Calculations on the reaction HfCp2Me2 → Hf(C5H5)2Me* + Me* (HfCp2Me2 = bis(cyclopentadienyl)dimethylhafnium) on bare W(110) (1.13 nm² cell, gas at 10 Pa) with transition-state theory on rev-vdW-DF2//r²SCAN+rVV10 (remark: this method missed its lab check on sticking probabilities) yield a log10 of the reverse rate constant in s⁻¹ (250 °C) of 4.4.
With DFT-r2SCAN, we obtain for an ordered alloy formed by replacing 1 out of every 8 N atoms with C in AlN in P63mc (wurtzite structure, neutral Al8N7C cell of symmetry Cm, in tension along [0001], other stresses relaxed) (remark: the cell distorts with no load, and only one orientation of that was followed; on a k-mesh that may miss the band edges; past the peak, where the crystal may have given way) a calculated band gap (from the highest filled to the lowest empty level, so zero if the guest adds carriers, at 3.4% tensile strain) of 0.00 eV.
With harmonic transition-state theory on r²SCAN+rVV10//rev-vdW-DF2, we obtain for HCOOH* + Cl* → HCOO* + HCl* on Mo(110) (8.0 Cl/nm² precoverage) (1.12 nm² cell) (remark: the same calculation in rev-vdW-DF2 missed its lab check on clean surfaces' barriers; the layer rearranges into a higher form than its reference, and a lower one may exist; the barrier may be far too high, as the path may not begin at the reactant's lowest pose; may be too fast, as any rise to the separated fragments isn't counted) a log10 of the forward rate constant in s⁻¹ (200 °C, per site at unit coverages) of -0.7, a log10 of the forward rate constant in s⁻¹ (300 °C, per site at unit coverages) of 1.9 and a log10 of the forward rate constant in s⁻¹ (400 °C, per site at unit coverages) of 3.8.
Calculations on Si-terminated C54-TiSi2(111) with an adlayer of Ti atoms (1.36 nm² cell) with optB88-vdW//rev-vdW-DF2 (remark: not checked against measurements; the surface itself rearranges; lies above a mixture of thinner and denser layers in rev-vdW-DF2; the program warned about an electronic state; may be far too high, as forms that rebuild the surface were set aside) yield a mean formation energy per adsorbate (5.9 per nm², against Ti(s)) of -0.15 eV.